antipolar orthorhombic (Pbca) HfO2 with Y on 6.25% of the cation sites and V on 6.25% of the cation sites, stress-free, one quasi-random Hf28Y2V2O64 cell | GGA-PBEsol (remark: not checked against measurements) | energy relative to the polar o-phase (Pca2_1) -4.8 meV per formula unit